Formula & Space group & Functional & Remark & Largest atomic moment [μB] & Magnetisation [T] & Size of the spin polarisation at Fermi level [%] \\
\hline
Cs$_6$TaO$_4$ & C222$_1$, no. 20 & r2SCAN+rVV10 & the magnetic order is undecided & 0.02 & 0.01 & 12 \\